* rock-salt calcium monotelluride, +2% uniaxial strain along [001], other dimensions held: HSE06@PBE calculated minimum direct band gap 3.559 eV
* barium lead zirconium oxide (BaPbZr2O6) in Pmm2, +3% biaxial strain in the (100) plane, other dimensions held: PBE (remark: doubtful) effective mass of electrons 0.74 m₀